orthorhombic Cr3CAs (Cmcm, no. 63), neutral chromium vacancy defect (Vac_Cr) (15-fold site), 30-site supercell
functional: GGA-PBEsol
remark: not the ground state; doubtful: the cells may be in different spin or electronic states, so their differences needn't come from the stated change
D(E) averaged from about 0.4 eV below to about 0.4 eV above EF: 0.915 states/eV per atom
spin polarisation of the electronic states near the Fermi level: 6.60 %
total spin moment per cell: 1.763 μ_B
largest on-site spin moment: 0.986 μ_B

tetragonal Cs2MnF2Cl4 (I4/mmm, no. 139), neutral fluorine vacancy defect (Vac_F), 36-site supercell
functional: GGA-PBEsol
total spin moment per cell: 13 μ_B
largest on-site spin moment: 3.278 μ_B

tetragonal RhPt (110) surface (I41/amd, no. 141), 9.5 Å slab
functional: r2SCAN+SOC
D(E) averaged from about 0.2 eV below to about 0.2 eV above EF: 1.589 states/eV per atom

VTaO4 (C2/m), neutral Ta-on-V antisite, 36-atom cell
functional: r2SCAN+rVV10
calculated energy gap between occupied and unoccupied states: 0.041 eV

hexagonal CoPt5 (P-62m, no. 189), aluminum-for-platinum substitution (Al_Pt) (next to 2 Co and 10 Pt), on 1 of 30 sublattice sites
functional: r²SCAN
length of lattice vector a: 4.752 angstrom
lattice parameter c: 4.541 angstrom
mean distance between the dopant and its 12 nearest neighbours: 2.718 angstrom
ΔV/V (per-atom volumes): -0.365 %

tetragonal BaMgBiF (100) surface (P4/nmm, no. 129), 7.0 Å slab
functional: HSE
surface energy σ: 0.6 J/m²

keatite (SiO2) (P43212, no. 96), arsenic-for-silicon substitution (As_Si) (site 1 of 2), on 1 of 12 sublattice sites
functional: r²SCAN
substitution energy E_sub: 6.9 eV

rhombohedral PdNiF6 (11-20) surface (R-3, no. 148), 12.3 Å slab
functional: GGA-PBEsol
largest on-site spin moment: 1.557 μ_B

Hf2GaN (P63/mmc)
functional: PET-MAD-S 1.6 (machine-learned potential)
volume: 15 Å3/atom

monoclinic FeCoPt2 (010) surface (Cm, no. 8), 8.0 Å slab
functional: HSE
D(E) averaged from about 0.2 eV below to about 0.2 eV above EF: 0.264 states/eV per atom
spin polarisation of the electronic states near the Fermi level: -22.21 %
largest on-site spin moment: 3.554 μ_B

cubic IrRhAl2 (Fm-3m, no. 225)
functional: r²SCAN
length of lattice vector a: 5.972 angstrom
crystal density: 10.88 g/cm^3
mean nearest-neighbor separation: 2.586 angstrom
minimum atomic pair distance r_min: 2.586 angstrom

BaSn2Te3 (Pmc21), (110) surface, 4.1 Å film
functional: HSE
surface energy σ: 0.2 J/m²